HSE06 (relaxed in HSE06) gives F on O's site in amorphous InGaZnO4 (cooled at 3 K/ps) (at an O site originally bonded to Ga at 1.84 Å, Ga at 1.86 Å, In at 2.20 Å) (remark: a learned potential made the glass; not checked against measurements; one site in one model) a reaction energy of filling the O vacancy (negative if favourable) (from ½F2, charge 0 when empty and +1 when filled, Fermi level at the conduction band minimum) of -4.07 eV and a reaction energy of filling the O vacancy (negative if favourable) (from ½F2, charge +2 when empty and +1 when filled, Fermi level at the conduction band minimum) of -5.95 eV.

HISS predicts that Cl on O's site in amorphous In-Ga oxide (In:Ga = 3:1) (mean over sites) (remark: a learned potential made the glass; not checked against measurements; the sites that gave a value needn't be typical) has a reaction energy of filling the O vacancy (negative if favourable) (from ½Cl2, charge 0 when empty and +1 when filled, Fermi level at the conduction band minimum) of -1.76 eV.

hybrid DFT (HSE06) gives F on O's site in amorphous Ga2O3 (at an O site originally bonded to Ga at 1.83 Å, Ga at 1.90 Å, Ga at 1.93 Å) (remark: a learned potential made the glass; not checked against measurements; one site in one model) a reaction energy of filling the O vacancy (negative if favourable) (from ½F2, charge 0 when empty and +1 when filled, Fermi level at the conduction band minimum) of -3.58 eV and a reaction energy of filling the O vacancy (negative if favourable) (from ½F2, charge +2 when empty and +1 when filled, Fermi level at the conduction band minimum) of -5.60 eV.

hybrid DFT (HSE06) gives substitutional F at the O site in a-InGaZnO with In:Ga:Zn = 2:3:1 (nearest neighbors of the original O atom: Ga (1.86 Å), Zn (2.05 Å), In (2.10 Å), In (2.30 Å)) (remark: a learned potential made the glass; not checked against measurements; one site in one model) a reaction energy of filling the O vacancy (negative if favourable) (from ½F2, charge 0 when empty and +1 when filled, Fermi level at the conduction band minimum) of -3.94 eV and a reaction energy of filling the O vacancy (negative if favourable) (from ½F2, charge +2 when empty and +1 when filled, Fermi level at the conduction band minimum) of -3.27 eV.

hybrid DFT (HSE06) gives amorphous indium zinc oxide (1:1 In:Zn) with one O replaced by Cl (on O site, pre-defect bond distances to Zn/In/In = 1.95/2.05/2.11 Å) (remark: a learned potential made the glass; not checked against measurements; one site in one model; includes a lasting rearrangement of the glass) a reaction energy of filling the O vacancy (negative if favourable) (from ½Cl2, charge 0 when empty and +1 when filled, Fermi level at the conduction band minimum) of -1.79 eV and a reaction energy of filling the O vacancy (negative if favourable) (from ½Cl2, charge +2 when empty and +1 when filled, Fermi level at the conduction band minimum) of -1.73 eV.

HSE06 (relaxed in HSE06) predicts that substitutional F at the O site in a-InGaZnO with In:Ga:Zn = 1:2:1 (O site, d(Ga–O) = 1.88, 1.93, 1.98 Å in the defect-free cell) (remark: a learned potential made the glass; not checked against measurements; one site in one model) has a reaction energy of filling the O vacancy (negative if favourable) (from ½F2, charge 0 when empty and +1 when filled, Fermi level at the conduction band minimum) of -4.74 eV and a reaction energy of filling the O vacancy (negative if favourable) (from ½F2, charge +2 when empty and +1 when filled, Fermi level at the conduction band minimum) of -4.31 eV.

hybrid DFT (HSE06) predicts that F on O's site in amorphous In-Zn oxide (In:Zn = 1:5) (at an O site originally bonded to Zn at 2.00 Å, Zn at 2.11 Å, In at 2.15 Å, In at 2.21 Å) (remark: a learned potential made the glass; not checked against measurements; one site in one model) has a reaction energy of filling the O vacancy (negative if favourable) (from ½F2, charge 0 when empty and +1 when filled, Fermi level at the conduction band minimum) of -4.62 eV and a reaction energy of filling the O vacancy (negative if favourable) (from ½F2, charge +2 when empty and +1 when filled, Fermi level at the conduction band minimum) of -4.23 eV.

DFT (r2SCAN) gives N on O's site in amorphous In-Ga-Zn oxide (In:Ga:Zn = 3:1:1) (at an O site originally bonded to Zn at 1.96 Å, Zn at 2.06 Å, In at 2.08 Å, Zn at 2.14 Å) (remark: a learned potential made the glass; not checked against measurements, and a related check on crystals missed; one site in one model; in a larger cell the conduction band may take its electrons) a reaction energy of filling the O vacancy (negative if favourable) (from ½N2, charge 0 when empty and -1 when filled, Fermi level at the conduction band minimum) of 1.35 eV and a reaction energy of filling the O vacancy (negative if favourable) (from ½N2, charge +2 when empty and -1 when filled, Fermi level at the conduction band minimum) of 1.69 eV.